Simulation summary

LaAuIn3 in Fmm2 | PBEsol+SOC | DOS within ~0.4 eV of E_F 0.327 states/eV per atom
monoclinic ZrO2 in P21/c, Na substituting for Zr, 1 in 8 | HISS | theoretical E_gap (HOMO-LUMO) 3.240 eV | cell spin magnetic moment 3 μ_B | largest local magnetic moment (spin contribution) 0.868 μ_B
Ba2IrAgC in P4/mmm, neutral C vacancy, 30-atom cell, from the pure elements | TM (remark: doubtful: it includes the strain energy of another functional's geometry) | defect formation enthalpy ΔH_f 1.03 eV
Ni2Fe2Mn (0001) surface in R-3m, No. 166, slab thickness = 8.0 Å | HISS (remark: doubtful: the cells may be in different spin or electronic states, so their differences needn't come from the stated change) | DOS within ~0.2 eV of E_F 0.171 states/eV per atom | spin polarisation in the vicinity of the Fermi level 47.70 %
PtSn2TiS8 in P2/m, No. 10, neutral sulfur vacancy (V_S) (next to 2 Sn and 1 Ti), 24-atom host supercell, chemical potentials taken from the elemental phases | HSE06+D3(BJ) (remark: doubtful: it includes the strain energy of another functional's geometry) | defect formation enthalpy ΔH_f 2.16 eV
ZnGeO3 ilmenite, substitutional cobalt impurity at the germanium site (Co_Ge), on 1 of 8 sublattice sites | PBEsol (remark: doubtful) | substitution energy E_sub 2.70 eV
Ac2SrS2H4 (100) surface in I4/mmm, No. 139, slab thickness = 4.2 Å | PBEsol | electron affinity (EA) 1.92 eV
Bi2Sb2STe5, free-standing 2D crystal | r2SCAN+D3(BJ) | theoretical maximum bandgap in the neighbourhood of the Fermi energy 0.849 eV | theoretical E_gap (HOMO-LUMO) 0.849 eV
Au2RhSc in P4/mmm, No. 123, substitutional lutetium impurity at the scandium site (Lu_Sc), on 1 of 8 sublattice sites | r2SCAN | DOS within ~0.4 eV of E_F 0.164 states/eV per atom
IrSr3N3 (0001) surface in P6_3/m, No. 176, slab thickness = 5.2 Å | SG4 | work function Φ 2.55 eV
Ti5Se4 in I4/m, Mg substituting for Ti (12-fold site), 1 in 15 | r2SCAN-L | DOS within ~0.4 eV of E_F 0.750 states/eV per atom
Al2Pt7Ca3 in C2/m, No. 12, neutral calcium vacancy (V_Ca) (20-fold site), 36-atom host supercell, chemical potentials taken from the elemental phases | OFR2 (remark: doubtful: it includes the strain energy of another functional's geometry) | defect formation enthalpy ΔH_f 2.51 eV